DFT results

With GGA-PBEsol, we obtain for Cu2ZnGa2S5 (Cm) an average electron effective mass of 0.13 m_0.
Calculations on tetragonal Ca3Al2O6 (C3A) (I4/mmm) with HSE yield an average electron effective mass of 0.56 m_0.
Calculations on AgAlZrSe4 (I-4) with r²SCAN yield an average electron effective mass of 0.83 m_0.
With GGA-PBEsol, we obtain for orthorhombic Lu3NbO7 (Cmcm) (remark: doubtful) an average electron effective mass of 2.33 m_0.
With r2SCAN+D3(BJ), we obtain for triclinic As2F12Zn (P-1) (at 6 GPa) an average electron effective mass of 0.72 m_0.
With r2SCAN+D3(BJ), we obtain for triclinic C14H12N2O4 (P-1) (biaxially strained by +0.8% in the (001) plane) (remark: doubtful: the cell may not be fully relaxed) an average electron effective mass of 3.06 m_0.
With rev-vdW-DF2, we obtain for monoclinic GeI4 (tetraiodogermane) (C2/c) an average electron effective mass of 1.35 m_0.
With r²SCAN, we obtain for melilite-type Ba2CdGe2O7 (constrained to the Ba2CuGe2O7 lattice) an average electron effective mass of 0.40 m_0.